Formula; Space group; Method; Bulk modulus K [GPa]
CoZr4(AsO4)6; R-3; r2SCAN+U; 85